Calculated properties

Formula, Space group, System, Method, Remark, Peak thermoelectric power factor per relaxation time at 300 K [×10¹⁰ W/(m K² s)], Peak thermoelectric power factor per relaxation time at 600 K [×10¹⁰ W/(m K² s)], Peak thermoelectric power factor per relaxation time at 900 K [×10¹⁰ W/(m K² s)]
RhAsP, P21/c, electrons, r2SCAN+SOC, "The undoped crystal's own electrons and holes change the coefficient by 10 μV/K or more up to 10¹⁹ per cm³ at 600 K and up to 10²⁰ at 900 K, and the second set's often at heavier doping and lower temperature too. Those values, of which some even have their sign reversed, hang on the gap, and on giving electrons and holes the same relaxation time. r2SCAN usually makes a gap too narrow. HSE06 gives these bands a gap of 0.87 eV", 38, 79, 99